First-principles data

When ordered Na$_{0.5}$Li$_{0.5}$TiO$_{2}$ (C2/m, No. 12) is calculated with PET-OMat-S (machine-learned potential), the Debye temperature from elastic constants is 645.4 K.
When In2BrI (C2/m) is calculated with PET-OMat-S (machine-learned potential), the Debye temperature from elastic constants is 108.8 K.
When ordered PbTe$_{0.5}$S$_{0.5}$ (P4/mmm, No. 123) is calculated with DFT (PBEsol), the Debye temperature from elastic constants is 201.4 K.
When Mg2CdHg2S5 (I-4m2) is calculated with DFT-LDA, the Debye temperature from elastic constants is 215.7 K.
When C$_{3}$Ge$_{2}$Si (Cm, No. 8) is calculated with DFT (PBE), the Debye temperature from elastic constants is 758.6 K.
When ordered ScGa$_{0.5}$Al$_{0.5}$O$_{3}$ (R3, No. 146) is calculated with SevenNet-0+D3(BJ) (machine-learned potential), the Debye temperature from elastic constants is 650.7 K.
We ran DFT (PBE) on ordered Sc$_{0.5}$In$_{0.5}$N (R$\bar{3}$m, No. 166) and found that its Debye temperature from elastic constants is 570.0 K.
When CsGa$_{9}$Rb$_{2}$ (I$\bar{4}$m2, No. 119) is calculated with PET-OMat-S (machine-learned potential), the Debye temperature from elastic constants is 224.6 K.
When Mg3ZnSe4 (Pm-3m) is calculated with DFT (PBE), the Debye temperature from elastic constants is 353.4 K.
We ran optB88-vdW on CdSb$_{2}$Sn (P3m1, No. 156) and found that its Debye temperature from elastic constants is 142.8 K.
We ran DFT (PBE) on C$_{2}$SiTa (P3m1, No. 156) and found that its Debye temperature from elastic constants is 516.0 K.
We ran DFT (PBE) on ordered In$_{0.75}$Ga$_{0.25}$N (P$\bar{4}$3m, No. 215) (remark: doubtful) and found that its Debye temperature from elastic constants is 406.8 K.
When Co$_{4}$Fe$_{8}$NiPd$_{3}$ (Pmm2, No. 25) is calculated with EAM (force field), the Debye temperature from elastic constants is 321.0 K.
When Al$_{2}$B$_{3}$InN$_{6}$ (P31m, No. 157) is calculated with DFT (PBEsol), the Debye temperature from elastic constants is 749.1 K and the harmonic mean of the directional hole effective masses is 0.861 m0.
When La$_{2}$O$_{8}$SbTa (Cm, No. 8) is calculated with SevenNet-0 (machine-learned potential), the Debye temperature from elastic constants is 404.0 K.
When ordered Cs$_{0.5}$Rb$_{0.5}$CdBr$_{3}$ (Fm$\bar{3}$m, No. 225) is calculated with DFT (PBEsol), the Debye temperature from elastic constants is 174.5 K.
When Ag$_{4}$Gd$_{3}$Li (Im$\bar{3}$m, No. 229) is calculated with PET-OMat-S (machine-learned potential), the Debye temperature from elastic constants is 167.7 K.
We ran DFT (PBE) on NiPtRu$_{2}$ (P4mm, No. 99) and found that its Debye temperature from elastic constants is 436.3 K.
When AlAs$_{6}$In$_{5}$ (Cm, No. 8) is calculated with DFT (PBEsol) (remark: doubtful), the Debye temperature from elastic constants is 235.6 K.
When C$_{5}$Ge$_{3}$Pb$_{4}$Si$_{4}$ (Pm, No. 6) is calculated with MACE-MPA-0 (machine-learned potential), the Debye temperature from elastic constants is 234.9 K.
When ordered Hf$_{0.5}$Zr$_{1.5}$CSi (Pm, No. 6) is calculated with MACE-MPA-0 (machine-learned potential), the Debye temperature from elastic constants is 450.3 K.
We ran DFT (PBE) on ClCuGaP (R3m, No. 160) and found that its Debye temperature from elastic constants is 321.6 K.
We ran PET-MAD-S 1.6 (machine-learned potential) on AuCu$_{3}$Sn$_{4}$ (P$\bar{3}$m1, No. 164) and found that its Debye temperature from elastic constants is 219.1 K.
When Sn2GeSiO8 (P2/m) is calculated with rigid-ion Morse (force field), the Debye temperature from elastic constants is 693.3 K.
We ran r²SCAN+rVV10 on MgCd2ZnO4 (Amm2) and found that its Debye temperature from elastic constants is 268.9 K.
When InSb (F-43m) is measured, the Debye temperature is 200 K (calorimetric, limit at 0 K). We ran DFT-LDA on zinc-blende InSb (F-43m) (remark: doubtful: the k-mesh, or the interpolation on it, may be too coarse) and found that its Debye temperature from elastic constants is 169.8 K.
We ran PET-OMat-S (machine-learned potential) on Si2SnGe (P-4m2) and found that its Debye temperature from elastic constants is 353.6 K.
We ran DFT (PBE) on GeNa$_{2}$O$_{4}$Zn (C2/m, No. 12) and found that its Debye temperature from elastic constants is 539.6 K.
When CsSnI2Cl (P4/mmm) is calculated with DFT (PBEsol), the Debye temperature from elastic constants is 139.9 K.
We ran r²SCAN+D3(BJ) on ordered AlSb$_{0.5}$As$_{0.5}$ (P$\bar{4}$m2, No. 115) and found that its Debye temperature from elastic constants is 343.8 K.
When ordered Ta$_{0.5}$Nb$_{0.5}$N (C2, No. 5) is calculated with PET-OMat-S (machine-learned potential), the Debye temperature from elastic constants is 644.8 K.
When BrCl$_{2}$CsSr (P4mm, No. 99) is calculated with PET-MAD-S 1.6 (machine-learned potential), the Debye temperature from elastic constants is 157.8 K.